Computed values

Within r2SCAN+rVV10, Fe_i in rhombohedral antimony telluride (remark: a lower state may be missing) is found to have an unpaired electron number in the q = +2 state of 4, an unpaired electron number in the q = +1 state of 3, an unpaired electron number in the q = 0 state of 2, an on-site magnetic moment of Fe in the +2 charge state, integrated over the PAW sphere of 3.21 μB, an on-site magnetic moment of Fe in the +1 charge state, integrated over the PAW sphere of 2.96 μB and an on-site magnetic moment of Fe in the 0 charge state, integrated over the PAW sphere of 2.50 μB. Within HSE06, Te-substitutional Nb in freestanding ML 2H-MoTe2 is found to have a most stable charge state for E_F at midgap of 0.00 e, a maximum stable defect charge q_max of 1 e and a lowest stable charge state of -1 e. Within ωB97M-V with measured sublimation enthalpies and rev-vdW-DF2's formation energy of the solid, the reaction Ti(N(CH3)2)2Cl2(g) + 2 SiHCl3(g) + 2 H2(g) → TiSi2(s) + 2 CH3NCH2(g) + 8 HCl(g) (remark: this method missed its lab check) is found to have an enthalpy of reaction at 298 K of 7.90 eV. The Ge_La-Ge_La associate in hexagonal lanthanum oxide (charge +1, spin 1/2, about C1 symmetry, nucleus: O with 1 Ge at 1.79 Å and 2 La at 2.44 to 2.45 Å, 2.74 Å from the atom with the most spin) was studied in HSE06 (remark: this charge is never the stable one), where its ¹⁷O HFC principal value A_ii (lowest in magnitude) equals -36.4 MHz, its intermediate-magnitude principal value of the ¹⁷O hyperfine tensor equals -36.5 MHz, its ¹⁷O A-tensor eigenvalue of largest magnitude equals -56.5 MHz and its core correction A_1c to the ¹⁷O Fermi-contact hyperfine coupling equals 4.91 MHz. Within detailed balance with unit sticking on r2SCAN+rVV10//rev-vdW-DF2, the SiF2(CH3)2/Pt(111) adsorption system (remark: the same calculation in rev-vdW-DF2 missed its lab check on binding energies) is found to have a log10 of the thermal desorption rate constant k_des in s⁻¹ at 200 °C of 10.3, a log10 of the thermal desorption rate constant k_des in s⁻¹ at 300 °C of 11.1 and a log10 of the thermal desorption rate constant k_des in s⁻¹ at 400 °C of 11.7. Within r2SCAN with a full core hole, an O atom (of a hydroxyl; neighbours In at 2.09 Å (which has 5 O), In at 2.18 Å (5 O); H at 0.968 Å; 0.97 Å from the defect) at interstitial H (charge +1; as a hydroxyl; nearest metals In at 2.5 Å, In at 2.6 Å, Ga at 2.9 Å, In at 3.2 Å and In at 3.5 Å) in a-InGaZnO4 at a low density of 5.53 g/cm³ (broadening = 1 eV, energy calibrated to expt. ZnO peak) (remark: not checked against measurements; a learned potential made the glass) is found to have an oxygen K-edge photoabsorption cross section at peak 1 of 3 of 1.34 Mb, an O K-edge XAS intensity at the top of peak 2 of 3 (as a cross section) of 0.76 Mb and an O K-edge XANES peak cross-section (peak 3 of 3) of 0.59 Mb. An ordered monolayer of the thiol C18H38S (R-SH → RS* + ½ H2, R = octadecyl) on bare CoSi2(111), ending in a Si-Co-Si trilayer (5.47 molecules per nm², 2 per cell) was studied in optB88-vdW on rev-vdW-DF2 geometries (remark: not checked against measurements; noisy by about 0.05 eV), where its work function of the bare surface equals 5.31 eV. Within DD-PBE0 on HSE06 geometries, the Sc_Ga-B_Ga associate in hexagonal gallium nitride (charge +1, spin 1/2, about Cs symmetry, nucleus: N with 4 Ga at 1.93 to 1.96 Å, 2.98 Å from the atom with the most spin, mean of 2 alike) is found to have an isotropic ¹⁴N hfcc of 3.54 MHz, a ¹⁴N dipolar HFCC A_dip (A∥ = A_iso + 2A_dip) of 2.79 MHz, a quadrupolar coupling constant C_Q for nitrogen-14 of 0.18 MHz and a spin density integrated over the atom's Voronoi cell of 0.049 electrons. Within transition-state theory on r2SCAN+rVV10, the reaction O-Si(SiCl3)Cl2* + H2O → O-SiCl2(OH)* + SiHCl3 (co-reactant's ligand exchange; following O-H* + Si2Cl6 → O-Si(SiCl3)Cl2* + HCl; the grafted Si is bonded to one O of the surface; SiCl3 = trichlorosilyl) on SiO2(101) (α-cristobalite, 4.9 single silanols/nm²) (A_cell = 1.63 nm²) (remark: this method missed its lab check on barriers; a higher saddle may lie on the way; other bonds change too) is found to have a log10 of the first-order rate constant in s⁻¹ for barrier crossing from the adsorbed state at 300 °C of -2.8 and a log10 of the first-order rate constant in s⁻¹ for barrier crossing from the adsorbed state at 400 °C of -0.6. An ordered monolayer of the carboxylic acid C7HF5O2 (R-COOH → RCOO* + H*, R = pentafluorophenyl, H* on a surface anion) on bare AlN(10-10) (4.32 molecules per nm², 2 per cell) was studied in BEEF-vdW on rev-vdW-DF2 geometries (remark: not checked against measurements), where its SAM formation energy per molecule vs the unfunctionalized surface and gas-phase precursor (negative if exothermic) equals -4.16 eV. a short-circuited Ru(0001)/HfO2(111)/Ru(0001) capacitor with a polar Pca2_1 film (6 cation planes thick, hcp Ru strained to fit the film, abrupt single-domain model, polarization counted from cubic fluorite, with 1/2 O removed and 1/2 N added for each outermost cation at its top interface, polarized away from the top interface, at the interface that the polarization points toward) was studied in r2SCAN+rVV10 (remark: not checked against measurements), where its areal number density of film O to electrode Ru contacts equals 6.7 per nm², its minimum O(film)–Ru(electrode) interatomic distance d_min equals 2.05 Å, its mean separation of film O and electrode Ru atoms in contact across the interface equals 2.10 Å, its areal number density of film Hf to electrode Ru contacts equals 31.2 per nm², its minimum Hf(film)–Ru(electrode) interatomic distance d_min equals 2.94 Å and its mean separation of film Hf and electrode Ru atoms in contact across the interface equals 3.34 Å. The V_O–B complex in RuO2 (ruthenium dioxide) (P4_2/mnm) was studied in r2SCAN+rVV10 on rescaled r2SCAN geometries (remark: not checked against measurements; run without spin, though r2SCAN would give the crystal moments), where its base-10 logarithm of the number of vacancies per host atom needed to bind half of the boron atoms at 100 °C equals -2.7, its base-10 logarithm of the number of vacancies per host atom needed to bind half of the boron atoms at 400 °C equals -1.9 and its base-10 logarithm of the number of vacancies per host atom needed to bind half of the boron atoms at 800 °C equals -1.5. the reaction Al(CH3)3* → Al(CH3)2* + CH3* on Rh(111) precovered with 1.3 hfac per nm² (1.57 nm² cell, hfac: hexafluoroacetylacetonate) was studied in harmonic transition-state theory on RPBE//rev-vdW-DF2 (remark: may be too fast, as any rise to the separated fragments isn't counted), where its log10 of the reactive sticking coefficient at 300 °C, neglecting site blocking by the layer equals -0.6. Within r2SCAN+rVV10//rev-vdW-DF2, CH3CH2I* → C2H5* + I* on Mo(110) precovered with 2.9 (CH3)3CN/nm² (slab cell with a surface area of 1.75 nm²) (remark: the same calculation in rev-vdW-DF2 missed its lab check on clean surfaces' barriers; any barrier to entering the layer is left out) is found to have a transition-state energy referenced to the vapor-phase reactant of -0.86 eV. Ni_Si in silicon-I was studied in r2SCAN, where its distance between Ni and its nearest neighbor Si in the +1 charge state equals 2.27 Å and its nickel displacement from the lattice site in the +1 charge state equals 0.03 Å. Within LDA, Al-doped tetragonal (P42/nmc) Hf0.25Zr0.75O2 with Al on 6.25% of cation sites and compensating vacancies on 1.56% of O sites (stress-free, Zr23Hf7Al2O63 SQS supercell, one configuration) (remark: the same calculation in r2SCAN+rVV10 missed its lab check) is found to have a ΔE vs. Pca2_1 of -5.1 meV per formula unit. A surface Hf atom (bonded to 3 O and 4 F, and to O of the adsorbate; 2.7 Å below the adsorbate-free surface's top heavy atom) beside intact adsorbed N2O on amorphous HfO2 with 6.7 F per nm² (coverage 0.84 per nm²) was studied in PBEsol ΔSCF on r2SCAN+rVV10 geometries (remark: its lab check passed, but had no case like this; one small patch, and a learned potential made the glass; the surface is metastable, as it has a lower form; its calibration, in a metal, may not carry over; less sure for a transition metal in a compound), where its binding energy E_b of the hafnium 4f7/2 level with respect to the vacuum level of the surface without adsorbates (calibrated to one measured line) equals 22.44 eV. H2O adsorbed on Ir(111) precovered with 2.9 CH2CHCH2 per nm² (1.03 nm² cell) was studied in rev-vdW-DF2, where its net Bader charge of the adsorbate equals -0.05 e, its Δφ on adsorption equals 0.47 eV and its top harmonic vibrational frequency of the adsorbed species equals 3597 cm⁻¹. Co_C in cubic diamond (carbon) (net spin moment: 0 μB for charge +1, 1 μB for charge 0) was studied in HISS (remark: this method missed its lab check), where its (+/0) charge transition level above the VBM equals 2.05 eV and its (+/0) charge transition level below the CBM equals 3.97 eV. Within r2SCAN molecular dynamics, the recoil ejection of F from the surface of fluorinated α-phase Al2O3(0001), 15.3 bridging fluorine atoms per square nanometre (1.37 nm² cell at 0 K, topmost F with 2 F-Al bonds to the surface, kick at 50° from the outward normal and a random open azimuth) (remark: not checked against measurements) is found to have an energy threshold for recoil-induced ejection (E_thr) of 13.2 eV and a threshold recoil energy / frozen-atom removal energy of 1.68. Within r2SCAN, an O atom (bonded to 3 In and 1 Zn; 2.27 Å from the defect) at interstitial H (charge -1; as H on metal; nearest metals In at 1.8 Å, Zn at 1.9 Å, In at 2.8 Å, Zn at 2.9 Å and In at 2.9 Å) in In-Zn-O in the amorphous phase (In:Zn at. ratio 5:1) (remark: such values missed their lab check; a learned potential made the glass; usually not the lowest form at this charge; the sign means little, as η is near 1) is found to have a C_Q (e²qQ/h) of ¹⁷O of -2.79 MHz and an asymmetry parameter η of the electric field gradient tensor of 1. the reaction Ta((CH3)3CN)(HN(CH3)2)(N(CH3)2)2(NH2)* → Ta((CH3)3CN)(N(CH3)2)2(NH2)* + HN(CH3)2* on N-terminated ε-TaN(10-11) was studied in RPBE//rev-vdW-DF2 (remark: this method puts whole depositions too far uphill), where its ΔE_r (each adsorbed species calculated separately) equals -2.35 eV. Within ωB97M-V/SMD//B3LYP-D4, aqueous-phase scission of the titanium–oxygen bond in Ti(OH)3-OTi(OH)3 (a molecular model for TiO2) by H3PO4 (explicit solvation +1 H₂O, etchant 1 mol·L⁻¹, initial binding of the incoming group at the metal) (remark: this method missed its lab check; in ωB97M-V/SMD it lies below a neighboring minimum, so is no barrier from that side; includes the metal's uptake of water; the metal may hold too few waters; forms with a further bridge, which can be much lower, were left out) is found to have a G(TS4) − G(separated reactants) for Ti-O cleavage at 25 °C of 3.3 kJ/mol. the aqueous cleavage of the Si-O bond of SiF-O at a corner of the cube Si8O12, whose other corners bear H (a cluster model of SiO2) by HF (3 additional explicit water molecules, 1 M etchant, associative mechanism) was studied in PBE0-D3(BJ)/SMD//B3LYP-D4 (remark: this method missed its lab check), where its Gibbs free energy barrier at 25 °C (largest rise from the reactants or any preceding minimum) equals 67.5 kJ/mol and its log10 of the Eyring rate constant per bond (s⁻¹) at 25 °C and 1 M etchant equals 1.0.